Simulation summary

formula  symmetry  case  functional  remark  frequency of the lowest Γ-point optical mode (negative values denote imaginary frequencies) [cm^-1]
hexagonal CdS  -  -  optB88-vdW  -  39.62
NaCuB2Te4  I422  -  PET-OMat-S (machine-learned potential)  -  -87.86
TiNbRu2  P4/mmm  -1.5% [110] uniaxial strain  r²SCAN  -  138.3
MgCu2-type SrAl2  -  -  PET-MAD-S 1.6 (machine-learned potential)  -  136.3
Ga2TeSe  -  sheet, -1% uniaxial strain in its plane, at right angles to a shortest lattice vector  r²SCAN  -  45.91
Bi2Te2S  R-3m  (0001) in-plane biaxial strain of +2.4%  PET-OMAD-S+D3(BJ) (machine-learned potential)  -  43.82
ScInGaN3  P3m1  -  PBE  -  88.26
Pb2SSe  P-4m2  -  LAK  -  -48.75
RuRhCo2  C2/m  -  PET-OMat-S (machine-learned potential)  -  126.2
Ag2S  Fm-3m  -  PBEsol+D3(BJ)  doubtful  109.0
LiLaSn2O6  Pmm2  -  MACE-MPA-0 (machine-learned potential)  -  -29.98
PtNiCu2  C2/m  at a pressure of 4.5 GPa  PET-OMat-S (machine-learned potential)  -  110.0